Calculated properties

- cobalt disilicide (Fm-3m), Ga$_{i}$ migration: DFT (r2SCAN) (remark: not checked against measurements; a lower, disordered structure isn't counted) activation energy for migration within the (010) plane 2.97 eV, migration energy for three-dimensional diffusion 3.01 eV, solution energy at the highest saddle point, relative to bulk Ga 4.67 eV
- zirconium disilicide (Cmcm), Li$_{i}$ migration, c < a < b setting: RPBE on r2SCAN geometries (remark: not checked against measurements) activation energy for migration within the (010) plane 1.91 eV, upper bound on the barrier to 3D long-range migration, E$_m$ 3.74 eV, solution energy at the highest saddle point, relative to bulk Li 2.82 eV
- zinc-blende CdTe (F-43m), P migration by the vacancy mechanism, path: the lowest for long-range travel, on Te's site, paired with a vacancy of Te, charge +1: DFT (r2SCAN) (remark: not checked against measurements) E$_{mig}$ 1.77 eV, ΔV$_m$ (> 0 if the migration barrier rises under compression) -27.5 Å^3, strain derivative of the migration barrier for biaxial strain in the (001) plane (tensile positive), minimum over orientations -34 meV/%, highest slope of migration energy vs. tensile biaxial strain in the (001) plane among hop orientations 180 meV/%, minimum strain derivative of the migration barrier over orientations, uniaxial stress along [110] (tensile strain positive) -20 meV/%, (∂E$_m$/∂ε)_max over orientations, uniaxial stress along [110], tension positive 96 meV/%
- tantalum nitride (P-6m2), vacancy-mediated migration of K, on the Ta sublattice, in a pair with one Ta vacancy: RPBE on r2SCAN geometries (remark: not checked against measurements; a structure wasn't relaxed in its final electronic state; activation energies built on it missed their lab check) activation energy for migration within the (001) plane 3.78 eV, upper bound on the barrier to 3D long-range migration, E$_m$ 4.04 eV, highest transition-state energy among the impurity hops, referenced to the ground-state impurity–vacancy complex 0.28 eV
- TiRu (Pm-3m), vacancy-mediated migration of Mn, on the Ti sublattice, in a pair with one Ti vacancy: optB86b-vdW on r2SCAN geometries (remark: not checked against measurements; an upper bound; a lower path may be missing; activation energies built on it missed their lab check) migration energy for three-dimensional diffusion 2.58 eV, highest transition-state energy among the impurity hops, referenced to the ground-state impurity–vacancy complex 2.35 eV
- AlTa$_2$C (P6$_3$/mmc), vacancy-mediated migration of Zn, on the Al sublattice, in a pair with one Al vacancy: DFT (r2SCAN) (remark: not checked against measurements; activation energies built on it missed their lab check) activation energy for migration within the (001) plane 0.66 eV, highest transition-state energy among the impurity hops, referenced to the ground-state impurity–vacancy complex 0.53 eV
- ruthenium monosilicide (Pm-3m), vacancy-mediated migration of Cu, on the Si sublattice, in a pair with one Si vacancy: optB86b-vdW on r2SCAN geometries (remark: not checked against measurements; activation energies built on it missed their lab check) migration energy for three-dimensional diffusion 2.03 eV, highest transition-state energy among the impurity hops, referenced to the ground-state impurity–vacancy complex 2.03 eV
- TiB2 (P6/mmm), Ca migration by the vacancy mechanism, on Ti's site, paired with a vacancy of Ti: optB86b-vdW on r2SCAN geometries (remark: not checked against measurements; activation energies built on it missed their lab check) activation energy for migration within the (001) plane 5.73 eV, upper bound on the barrier to 3D long-range migration, E$_m$ 9.29 eV, highest transition-state energy among the impurity hops, referenced to the ground-state impurity–vacancy complex 3.49 eV
- RhAl (Pm-3m), Sc migration by the vacancy mechanism, on Al's site, paired with a vacancy of Al: optB86b-vdW on r2SCAN geometries (remark: not checked against measurements; activation energies built on it missed their lab check) migration energy for three-dimensional diffusion 2.17 eV, highest transition-state energy among the impurity hops, referenced to the ground-state impurity–vacancy complex 2.17 eV
- cubic yttria (Ia-3), Co$_{i}$ migration, path: the lowest for long-range travel, charge +1: hybrid DFT (HSE06) (remark: not checked against measurements) E$_{mig}$ 1.18 eV, ΔV$_m$ (> 0 if the migration barrier rises under compression) 3.1 Å^3
- diffusion of the interstitial O along the Σ5 (310)[001] symmetric tilt grain boundary in θ-CuAl2: DFT (r2SCAN) (remark: not checked against measurements) migration activation energy E$_a$,m parallel to [001] 0.99 eV, migration activation energy E$_a$,m parallel to [1-30] 2.33 eV, lowest activation energy for migration along the boundary minus that in the bulk -0.37 eV, migration barrier in the easiest direction minus the bulk's, plus the segregation energy -0.55 eV
- diffusion of the pair of substitutional Mo and a vacancy on Al sites along the Σ3 (112)[1-10] symmetric tilt grain boundary in L12 Al3Sc: RPBE (remark: not checked against measurements) migration activation energy E$_a$,m parallel to [1-10] 2.35 eV, migration activation energy E$_a$,m parallel to [11-1] 2.34 eV, lowest activation energy for migration along the boundary minus that in the bulk 0.43 eV, migration barrier in the easiest direction minus the bulk's, plus the segregation energy -0.63 eV
- Zr (P63/mmc), Au migration by the vacancy mechanism, on Zr's site, paired with a vacancy of Zr: RPBE on r2SCAN geometries (remark: not checked against measurements) activation energy for migration within the (001) plane 0.77 eV, upper bound on the barrier to 3D long-range migration, E$_m$ 0.88 eV, highest transition-state energy among the impurity hops, referenced to the ground-state impurity–vacancy complex 0.77 eV, solute–vacancy binding enthalpy at 0 K (positive when the pair is bound) 0.12 eV
- Ta$_4$N$_3$ (I4/mmm), Na$_{i}$ migration, ordered-vacancy NaCl-type structure: PBEsol on r2SCAN geometries (remark: not checked against measurements) activation energy for migration within the (001) plane 2.58 eV, migration energy for three-dimensional diffusion 3.02 eV, solution energy at the highest saddle point, relative to bulk Na 11.25 eV
- NbC (Fm-3m), Sb migration by the interstitial mechanism: PBEsol on r2SCAN geometries (remark: not checked against measurements; the ideal crystal is unstable in this method; a lower path may be missing) migration energy for three-dimensional diffusion 4.55 eV, solution energy at the highest saddle point, relative to bulk Sb 15.65 eV, E$_m$ for the direct interstitial mechanism, solute never residing on a host site 1.49 eV
- diffusion of the Ru vacancy along the coincidence interface of RuAl(110) with O-terminated α-quartz SiO2(0001), coincidence-site match of 10:6 surface cells, θ = 0°, SiO$_2$ strain 1.1%, -1%: DFT (r2SCAN) (remark: this method missed its lab check; an idealized interface; the host has moments that may be an artifact; not relaxed in its magnetic state; the interface was relaxed in a higher electronic state) migration activation energy E$_a$,m parallel to [001] 5.04 eV
- diffusion of the O self-interstitial along the (110) twin boundary in monoclinic ZrO2, q = 0: hybrid DFT (HSE06) (remark: the same calculation in r2SCAN missed its lab check) migration activation energy E$_a$,m parallel to [001] 1.69 eV, in-plane migration barrier perpendicular to [001] 1.92 eV, lowest activation energy for migration along the boundary minus that in the bulk 0.40 eV, migration barrier in the easiest direction minus the bulk's, plus the segregation energy 0.00 eV
- tantalum diboride (P6/mmm), Mn$_{i}$ migration: DFT (r2SCAN) (remark: not checked against measurements; the ideal crystal is unstable in this method) activation energy for migration within the (001) plane 2.71 eV, migration energy for three-dimensional diffusion 3.29 eV, solution energy at the highest saddle point, relative to bulk Mn 8.22 eV, energy cost of the true interstitial over the most stable form, where it replaces a host atom on its site 2.44 eV, E$_m$ for the direct interstitial mechanism, solute never residing on a host site 0.27 eV
- α-quartz GeO2 (P3121), Pd migration by the interstitial mechanism, path: the lowest for long-range travel along one line, charge 0: DFT (PBEsol) (remark: not checked against measurements) E$_{mig}$ 0.55 eV
- diffusion of the interstitial O along the coincidence interface of RuAl(110) with Ti-terminated TiN(111), matched at 13:21 surface cells, rotated by 11.3°, TiN strained by 1.7% and -1.2%: DFT (r2SCAN) (remark: this method missed its lab check; an idealized interface) migration activation energy E$_a$,m parallel to [001] 1.79 eV, migration activation energy E$_a$,m parallel to [1-10] 1.82 eV, lowest activation energy for migration along the boundary minus that in the bulk 0.19 eV, migration barrier in the easiest direction minus the bulk's, plus the segregation energy -2.14 eV
- sphalerite zinc telluride, O$_{i}$ migration, path: the lowest for long-range travel, charge 0: DFT (PBEsol) (remark: not checked against measurements) E$_{mig}$ 0.68 eV, ΔV$_m$ (> 0 if the migration barrier rises under compression) -0.1 Å^3, strain derivative of the migration barrier for biaxial strain in the (001) plane (tensile positive), minimum over orientations -17 meV/%, highest slope of migration energy vs. tensile biaxial strain in the (001) plane among hop orientations 34 meV/%, minimum strain derivative of the migration barrier over orientations, uniaxial stress along [110] (tensile strain positive) -8 meV/%, (∂E$_m$/∂ε)_max over orientations, uniaxial stress along [110], tension positive 20 meV/%
- AlTi$_2$N (P6$_3$/mmc), vacancy-mediated migration of Hf, on the Al sublattice, in a pair with one Al vacancy: RPBE on r2SCAN geometries (remark: not checked against measurements; an upper bound; activation energies built on it missed their lab check) activation energy for migration within the (001) plane 0.77 eV, highest transition-state energy among the impurity hops, referenced to the ground-state impurity–vacancy complex 0.54 eV
- wurtzite BeO (P63mc), Ga migration by the interstitial mechanism, path: the lowest for long-range travel within one plane, charge +1: hybrid DFT (HSE06) (remark: not checked against measurements) E$_{mig}$ 1.59 eV
- diffusion of the interstitial C along the coincidence interface of RuAl(110) with Ti(0001), coincidence lattice with 10:18 surface cells, θ = 5.3°, ε(Ti) = -2.2%, -4.2%: RPBE (remark: the same calculation in r2SCAN missed its lab check; an idealized interface; the defect probably lies lower away from the interface) migration activation energy E$_a$,m parallel to [001] 1.30 eV, migration activation energy E$_a$,m parallel to [1-10] 1.30 eV, lowest activation energy for migration along the boundary minus that in the bulk -0.25 eV, migration barrier in the easiest direction minus the bulk's, plus the segregation energy -1.76 eV
- MoP (P-6m2), Mn migration by the interstitial mechanism: PBEsol on r2SCAN geometries (remark: not checked against measurements) energy barrier for migration parallel to [001] 1.34 eV, migration energy for three-dimensional diffusion 2.51 eV, solution energy at the highest saddle point, relative to bulk Mn 5.13 eV
- titanium nitride (Fm-3m), Cr$_{i}$ migration: PBEsol on r2SCAN geometries (remark: not checked against measurements) migration energy for three-dimensional diffusion 0.55 eV, solution energy at the highest saddle point, relative to bulk Cr 8.07 eV
- ZrSiO4 (I41/amd), Be migration by the interstitial mechanism, path: the lowest for long-range travel along one line, charge +2: DFT (PBEsol) (remark: not checked against measurements) E$_{mig}$ 0.33 eV, ΔV$_m$ (> 0 if the migration barrier rises under compression) 0.6 Å^3, strain derivative of the migration barrier for biaxial strain in the (001) plane (tensile positive) -25 meV/%, minimum strain derivative of the migration barrier over orientations, uniaxial stress along [100] (tensile strain positive) -17 meV/%, (∂E$_m$/∂ε)_max over orientations, uniaxial stress along [100], tension positive -7 meV/%
- Al$_3$Ni$_2$ (P-3m1), vacancy-mediated migration of La, on the Al sublattice, in a pair with one Al vacancy: RPBE on r2SCAN geometries (remark: not checked against measurements; activation energies built on it missed their lab check) activation energy for migration within the (001) plane 2.57 eV, upper bound on the barrier to 3D long-range migration, E$_m$ 3.32 eV, highest transition-state energy among the impurity hops, referenced to the ground-state impurity–vacancy complex 2.57 eV
- nickel monosilicide (Pnma), Nb$_{i}$ migration, lattice constants ordered as b < a < c: optB86b-vdW on r2SCAN geometries (remark: not checked against measurements; the whole cell distorts, so it may depend on the cell's size) energy barrier for migration parallel to [010] 2.46 eV, activation energy for migration within the (001) plane 2.72 eV, migration energy for three-dimensional diffusion 2.94 eV, solution energy at the highest saddle point, relative to bulk Nb 4.80 eV, E$_m$ for the direct interstitial mechanism, solute never residing on a host site 1.42 eV
- diffusion of the pair of substitutional Cu and a vacancy on Al sites along the coincidence interface of Al3Sc(111) with O-terminated α-quartz SiO2(0001), coincidence-site match of 3:4 surface cells, θ = 30°, SiO$_2$ strain 1.7%, 1.7%: DFT (PBEsol) (remark: the same calculation in r2SCAN missed its lab check; an idealized interface; a lower structure may exist) migration activation energy E$_a$,m parallel to [10-1] 1.63 eV, migration activation energy E$_a$,m parallel to [-12-1] 1.63 eV, lowest activation energy for migration along the boundary minus that in the bulk 0.47 eV, migration barrier in the easiest direction minus the bulk's, plus the segregation energy -1.52 eV
- cubic BAs (F-43m), Ar migration by the interstitial mechanism, path: the lowest for long-range travel, charge 0: DFT (r2SCAN) (remark: not checked against measurements) E$_{mig}$ 1.82 eV, ΔV$_m$ (> 0 if the migration barrier rises under compression) 4.9 Å^3, strain derivative of the migration barrier for biaxial strain in the (001) plane (tensile positive), minimum over orientations -88 meV/%, highest slope of migration energy vs. tensile biaxial strain in the (001) plane among hop orientations -22 meV/%, minimum strain derivative of the migration barrier over orientations, uniaxial stress along [110] (tensile strain positive) -128 meV/%, (∂E$_m$/∂ε)_max over orientations, uniaxial stress along [110], tension positive 47 meV/%
- zincblende indium phosphide, Ar$_{i}$ migration, path: the lowest for long-range travel, charge 0: DFT (PBEsol) E$_{mig}$ 0.96 eV